DFT results

r²SCAN+U run on BiNiNpO6 [P-31c] finished: largest spin moment within a sphere = 1.67 μB